Simulation summary

Calculations on substitutional Ni on the U site in Na4CdU3N8 (R-3m, No. 166) with r²SCAN with HSE06 band edges yield an unpaired electron number in the q = 0 state of 2.
Calculations on the 193Ir Mössbauer spectrum of Co2RhIr2 (P-3m1) with r2SCAN yield a QS(Ir) of 0.58 mm/s, an EFG Vzz (Ir) of 3.76 ×10²¹ V/m² and an EFG asymmetry parameter η at the Ir site of 0.00.
With r2SCAN, we obtain for YAu3 (Pm-3n) an EFG Vzz (Au) of -24.6 ×10²¹ V/m², an EFG asymmetry parameter η at the Au site of 0.00, a magnitude of the Au quadrupole coupling constant of 326 MHz and a highest-frequency Au NQR line of 163 MHz.
Calculations on Y2Ti2Co15 (R-3m) with r²SCAN + SOC yield a m_orb(Y) for M ∥ c of -0.019 μ_B, a m_orb(Ti) for M ∥ c of -0.024 μ_B, an orbital contribution to the Y magnetic moment with spins oriented along the a axis of -0.016 μ_B and an orbital contribution to the Ti magnetic moment with spins oriented along the a axis of -0.024 μ_B.
With r²SCAN+rVV10, we obtain for Pb(111)/MgCO3(10−14) an interfacial distance of 2.97 Å.
With r²SCAN + SOC, we obtain for p-type conduction in Bi6GeSe10 (R-3m, No. 166) (remark: The undoped crystal's own electrons and holes change the coefficient by 10 μV/K or more up to 10¹⁸ per cm³ at 300 K, up to 10¹⁹ at 600 K and up to 10²⁰ at 900 K, and the second set's often at heavier doping and lower temperature too. Those values, of which some even have their sign reversed, hang on the gap, and on giving electrons and holes the same relaxation time. r2SCAN usually makes a gap too narrow. HSE06 gives these bands a gap of 0.18 eV) a peak relaxation-time-normalized power factor at 300 K of 14 ×10¹⁰ W/(m K² s).
Calculations on YMn2CP (Cmcm, No. 63) with r²SCAN + SOC yield an orbital contribution to the Mn magnetic moment with spins oriented along the a axis of 0.006 μ_B and a Mn orbital moment for magnetization along the b axis of 0.015 μ_B.
With r2SCAN, we obtain for SrLa2IrO6 (P2_1/c, No. 14) an EFG Vzz (Ir) of -32.1 ×10²¹ V/m², an EFG asymmetry parameter η at the Ir site of 0.28, a magnitude of the Ir quadrupole coupling constant of 634 MHz and a highest-frequency Ir NQR line of 321 MHz.